First-principles data

According to r2SCAN+D3(BJ), VLiBeO4 (No. 82) has a ΔH_f of -2.65 eV/atom. According to SOGGA, hafnium digermanide (No. 70) (constrained to the TiGe2 lattice) has a D(E) averaged from about 0.2 eV below to about 0.2 eV above E_F of 0.279 states/eV per atom. At the HSE06 level, TaInO2 (R-3m) shows a frequency of the lowest Γ-point optical mode (negative values denote imaginary frequencies) of 37.58 cm^-1. At the BEEF-vdW level, Hg2Cd2MgTe5 (No. 160) shows an atomic volume of 37.2 Å³/atom. According to r2SCAN, Pd5CuAs (No. 123) has an electrical resistivity at 300 K of 8.6 μΩ·cm. According to HSE06+D3, HfMo2O8 (P-3m1) (-3.6% biaxial strain in the (0001) plane, other dimensions held) (remark: without LO-TO splitting) has a maximum zone-center phonon frequency (no LO-TO splitting) of 1102 cm^-1. According to PBEsol, NbCaBa2O6 (No. 12) (uniaxial strain ∥ [100]: -4.5%) (remark: without LO-TO splitting) has a maximum zone-center phonon frequency (no LO-TO splitting) of 747 cm^-1. According to HSE06, SnZnLi2SeTe3 (No. 8) has a calculated energy band gap of 1.29 eV. At the HSE06 level, InAg2Ca (No. 139) shows a D(E) averaged from about 0.4 eV below to about 0.4 eV above E_F of 0.357 states/eV per atom. At the MACE-MPA-0 (machine-learned potential) level, CoRhCaP2 (No. 119) (remark: without LO-TO splitting) shows a maximum zone-center phonon frequency (no LO-TO splitting) of 339 cm^-1. Experimentally, Na2LiAlH6 (Fm-3m) has a density of 1.405 g/cm³ and a = 7.385 Å (cubic perovskite). At the r2SCAN level, Na2LiAlH6 (Fm-3m) shows a calculated density of 1.474 g/cm³, an average nearest-neighbor distance of 1.923 angstrom, a lattice parameter a of 7.290 angstrom and an average bond length from Na to its 12 closest atoms of 2.579 angstrom. According to r2SCAN, InPtZrLi (No. 216) (+2% equibiaxial strain in (001)) has a calculated energy band gap of 1.18 eV. According to HSE06, Ta2CrIr (P4/mmm) (at 4 GPa) (remark: without LO-TO splitting) has a maximum zone-center phonon frequency (no LO-TO splitting) of 303 cm^-1. According to OFR2, Al3CoRu2 (No. 65) has a calculated energy band gap of 0.00 eV. According to r2SCAN+rVV10, titanium triselenide (No. 11) has a calculated energy band gap of 0.17 eV. According to revTPSS, Ni4Ca3SrC4 (No. 121) (remark: doubtful: it includes the strain energy of another functional's geometry) has a ΔH_f of 0.08 eV/atom. According to PET-OMat-S (machine-learned potential), AlTlPAs (No. 8) has an atomic volume of 25.7 Å³/atom. At the HISS+SOC level, ZnCd5SeS3Te2 (No. 8) (-3% biaxial strain parallel to (010), zero out-of-plane strain) shows a calculated energy band gap of 1.82 eV. According to HSE06+D3(BJ), TiZrHfSe6 (No. 149) (2 GPa) has an atomic volume of 21.7 Å³/atom. At the DD-r2SCANH+SOC level, selenium dioxide (No. 43) shows a calculated smallest valence-to-conduction band gap at the same k-point of 5.394 eV. At the r2SCAN+rVV10 level, PdTa2 (No. 129) shows a D(E) averaged from about 0.2 eV below to about 0.2 eV above E_F of 0.786 states/eV per atom. At the PBEsol level, In2CaS3O (No. 8) shows a calculated density of 4.348 g/cm³, an average nearest-neighbor distance of 2.379 angstrom, a lattice parameter a of 13.03 angstrom, a b-axis lattice constant of 3.757 angstrom, a cell length c of 6.188 angstrom and a ∠(a, c) of the conventional cell of 105.6 deg. According to r2SCAN, RuTiSr2O6 (No. 87) has a frequency of the lowest Γ-point optical mode (negative values denote imaginary frequencies) of 23.10 cm^-1. According to PBEsol, InFrO2 (No. 122) (uniaxial strain ∥ [100]: -2%) has a calculated smallest valence-to-conduction band gap at the same k-point of 1.756 eV.